Computed values

With r²SCAN, we obtain for double perovskite Sr$_2$InNbO$_6$(010) [P2$_1$/c] (5.8 Å thick film) an ionization energy of 5.1 eV. With HSE, we obtain for the (10-10) surface of ZnSnF6 [R-3] (7.6 Å film) an ionization energy of 10.1 eV. Calculations on a (100)-oriented surface of calcium zirconium oxide Ca$_2$ZrO$_4$ [Pbam] (5.7 Å thick film) with GGA-PBEsol yield an ionization energy of 5.1 eV. With rev-vdW-DF2, we obtain for a sheet of Hf3SnS8 [P2/m] (1 layer) an ionization energy of 6.7 eV. Calculations on Zn$_3$STe$_2$(010) [Imm2] (12.4 Å thick film) with BEEF-vdW yield an ionization energy of 5.4 eV. With r²SCAN, we obtain for a (110)-oriented surface of lead tin selenide Pb$_3$SnSe$_4$ [P4/mmm] (6.1 Å thick film) an ionization energy of 4.5 eV. Calculations on calcium orthostannate(100) [Pbam] (14.3 Å thick film) with GGA-PBEsol yield an ionization energy of 5.6 eV. With r²SCAN, we obtain for the (11-20) surface of In3AlSb4 [P3m1] (4.5 Å film) an ionization energy of 5.3 eV. Calculations on Ti$_3$Pt$_3$Ge$_2$Si(100) [Imm2] (8.3 Å thick film) with r²SCAN yield an ionization energy of 4.3 eV. With DFT-LDA, we obtain for bismuth sulfide(0001) [R-3c] (6.2 Å thick film) an ionization energy of 5.1 eV. Calculations on chalcopyrite CuBSe$_2$(110) (9.3 Å thick film) with HISS yield an ionization energy of 6.2 eV. With DFT-LDA, we obtain for a 2D form of YAsS$_4$ [P-1] (2-layer) an ionization energy of 6.7 eV. Calculations on a 2D form of ordered InSe$_{0.5}$S$_{0.5}$ with r²SCAN yield an ionization energy of 6.4 eV. With r2SCAN+D3(BJ), we obtain for a sheet of CrS2 [R3m] (4 layers) (remark: doubtful) an ionization energy of 5.7 eV. With HSE, we obtain for Cd$_2$SnGeAs$_4$(100) [I-42m] (8.8 Å thick film) an ionization energy of 5.1 eV. With EV93, we obtain for LuSeO$_3$Cl(010) [Pnma] (10.2 Å thick film) an ionization energy of 6.9 eV. Calculations on a (10-11)-oriented surface of sodium thorium phosphide Na$_2$ThP$_2$ [P-3m1] (10.1 Å thick film) with r²SCAN yield an ionization energy of 3.6 eV. With HSE, we obtain for Ga$_2$AsBi(110) [I-42d] (6.4 Å thick film) an ionization energy of 4.7 eV. Calculations on Rb$_2$ZrCl$_4$Br$_2$(010) [C2/m] (3.6 Å thick film) with r2SCAN+SOC yield an ionization energy of 7.1 eV. Calculations on ordered Mg$_{0.5}$Cd$_{0.5}$S(010) [Pna2$_1$] (4.1 Å thick film) with TPSS yield an ionization energy of 6.4 eV. With r²SCAN, we obtain for a 2D form of manganese palladium oxide MnPdO$_4$ an ionization energy of 8.2 eV. Calculations on a 2D form of nickel dioxide [P6$_3$mc] (4-layer) with r2SCAN+rVV10 yield an ionization energy of 8.5 eV. Calculations on As substituting for S in a sheet of Ga2SeS (1 in 8) with GGA-PBEsol yield an ionization energy of 5.6 eV. With HSEsol, we obtain for the (110) surface of CaZnP [C2/m] (7.4 Å film) an ionization energy of 3.9 eV. Calculations on the (101) surface of ZrGeO4 [I41/a] (8.8 Å film) with r²SCAN yield an ionization energy of 6.4 eV. With r²SCAN, we obtain for Na$_3$BrI$_2$(110) [I4/mmm] (6.3 Å thick film) an ionization energy of 6.5 eV. With HSE06+D3(BJ), we obtain for a 2D form of zirconium titanium tin sulfide ZrTiSnS$_6$ [R3] (1 layer thick) an ionization energy of 7.2 eV. Calculations on Y$_2$MnAsO$_8$(100) [I-4m2] (7.1 Å thick film) with HISS yield an ionization energy of 8.6 eV. With HSE12s+SOC, we obtain for a sheet of Sb2AsSe2 [C2/m] (1 layer) an ionization energy of 4.6 eV. With r2SCAN+D3(BJ), we obtain for a 2D form of ordered MoS$_{1.5}$Te$_{0.5}$ [C2/m] (2-layer) an ionization energy of 6.0 eV. With r²SCAN, we obtain for a (010)-oriented surface of indium fluoride In$_2$F$_3$ [C2/m] (8.6 Å thick film) an ionization energy of 5.2 eV. With HSE, we obtain for a (010)-oriented surface of barium copper bismuth selenide BaCuBiSe$_3$ [P2$_1$/m] (10.4 Å thick film) an ionization energy of 4.7 eV.